At the r²SCAN level, MgNiCu (Imma) shows a formation energy of -0.1 eV/atom.
At the HSE06 level, Cs₂SeF₂Cl₄ (I4/mmm) (+1.5% uniaxial strain along [110]) (remark: without LO-TO splitting) shows a highest zone-center phonon of 474 cm-1.
At the r2SCAN+D3(BJ)-ATM level, SiGe₃S₄Se₄ (P1) shows an electron effective mass of 1.23 m_e.
At the HSE06 level, ScZrSi₂Bi₂ (P4mm) shows a lowest optical phonon at the zone centre (negative if imaginary) of 75.53 cm⁻¹.